Calculated properties

We ran PBEsol on NaSbSSe (space group R3m) and found that its conduction-band effective mass is 0.18 mₑ. We ran r²SCAN on Sr₄SSe₃ (space group P4/mmm) (remark: doubtful) and found that its conduction-band effective mass is 0.40 mₑ. We ran r²SCAN on CdIn2PbO6 (space group R3) and found that its conduction-band effective mass is 0.16 mₑ. When CaAgSI (space group R-3m) is calculated with vdW-DF3-opt1, the conduction-band effective mass is 0.33 mₑ. We ran LDA on MgZn₄SSe₄ (space group I4̄m2) and found that its conduction-band effective mass is 0.11 mₑ. When Ag₂PbCl₄ (space group C2/m) is calculated with GFN1-xTB (tight binding), the conduction-band effective mass is 2.07 mₑ. We ran PBEsol on Cd₄BeSe₂Te₃ (space group Imm2) and found that its conduction-band effective mass is 0.08 mₑ. We ran r²SCAN on Ni₂NbPO₇ (space group Cm) (remark: not the ground state; doubtful) and found that its conduction-band effective mass is 2.31 mₑ. We ran PBEsol on Ba₂ScAuO₄ (space group P4/mmm) and found that its conduction-band effective mass is 1.17 mₑ. We ran r²SCAN+SOC on YCuSSe (space group Cmm2) and found that its conduction-band effective mass is 0.36 mₑ. We ran SCAN+rVV10 on LiGeNO (space group R3m) (remark: doubtful: the cell isn't fully relaxed) and found that its conduction-band effective mass is 0.28 mₑ. We ran r²SCAN on Ga₅B₃P₈ (space group R3m) and found that its conduction-band effective mass is 0.34 mₑ. When AgAlSiS₄ (space group I4̄) is calculated with PBEsol+SOC, the conduction-band effective mass is 0.30 mₑ. We ran r²SCAN+D4 on Mg₂SeBr₂ (space group P3̄m1) and found that its conduction-band effective mass is 0.42 mₑ. When ScBi₂SbSe₂Te₄ (space group Pm) is calculated with HSE06+D3(BJ), the conduction-band effective mass is 0.24 mₑ. We ran HLE16 on FrLuS₂ (space group P6₃/mmc) and found that its conduction-band effective mass is 0.62 mₑ.